## Rb2 S1 Se1 Si1 Te1 (space group C2/m)
hybrid DFT (HSE06) results
calculated band gap: 3.02 eV

## Fr1 Gd1 Se3 Zn1 (space group Cmcm)
r²SCAN+rVV10 results
electron density of states mass: 1.1 m_e
effective density of conduction states at 300 K: 2.7e+19 per cm³
distance to the next conduction band of its spin: 0.00 eV
hole mass: 0.79 m_e
hole density of states mass: 1.4 m_e
effective density of valence states at 300 K: 4.2e+19 per cm³

## VO(AsO4) (space group Cc)
r²SCAN shifted to the HSE06 gap results
refractive index at long wavelengths: 2.06
electronic permittivity: 4.25
refractive index at 589 nm: 2.14
birefringence at long wavelengths: 0.071
birefringence at 589 nm: 0.072
Abbe number: 18

## trisodium bismuthide (space group P-3c1)
r²SCAN+rVV10 results
electron density of states mass: 0.047 m_e
effective density of conduction states at 300 K: 2.5e+17 per cm³
distance to the next conduction band: 1.20 eV
hole mass: 1.2 m_e
hole density of states mass: 2.6 m_e
effective density of valence states at 300 K: 1e+20 per cm³

## Br6 Gd1 In2 Na1 (space group C2)
r²SCAN+rVV10 results
volume: 35.9 Å³ per atom

## vanadium-gallium (space group P4/mmm)
DFT (r2SCAN) results
log moment slope with log volume: 4.20
hydrostatic bulk modulus: 129 GPa

## Ag1 F6 K1 Pd1 (space group P312)
DFT (r2SCAN) results
volume: 17.4 Å³ per atom

## Cs1 Mg1 Se3 Y1 (space group P2_1/m)
r²SCAN + SOC results
valence spin splitting: 0.00 meV
valence spin splitting coefficient α: 0.00 eV Å
conduction spin splitting: 0.00 meV
conduction spin splitting coefficient α: 0.00 eV Å

## As1 P3 S2 Sc6 (space group C2/m)
DFT (r2SCAN) results
electrons per atom (filled shells, P 3p): 4.1
band centre from the Fermi level (filled shells, P 3p): -3.41 eV
electrons per atom (filled shells, S 3p): 4.8
band centre from the Fermi level (filled shells, S 3p): -5.05 eV

## Ti6RuZn5 (space group Cmmm)
DFT (r2SCAN) results
plasma frequency: 1.24 eV
rms Fermi velocity: 2.19 ×10⁵ m/s
resistivity times mean free path: 73.6 ×10⁻¹⁶ Ω m²
lowest plasma frequency: 1.01 eV
highest plasma frequency: 1.40 eV
resistivity times mean free path along best axis: 59.6 ×10⁻¹⁶ Ω m²

## AgTa2F12 (space group P-1)
r²SCAN+rVV10 results
elastic constant (C11): 31.8 GPa
elastic constant (C12): 9.2 GPa
elastic constant (C13): 14.9 GPa
elastic constant (C22): 46.2 GPa
elastic constant (C23): 16.2 GPa
elastic constant (C33): 36.6 GPa

## Y4Ti3SnO14 (space group R-3m), 119Sn Mössbauer spectrum
DFT (r2SCAN) results
isomer shift against CaSnO3 or SnO2 (Sn): 0.12 mm/s
quadrupole splitting (Sn): -0.78 mm/s
field gradient Vzz (Sn): 9.43 ×10²¹ V/m²
field gradient's asymmetry (Sn): 0.00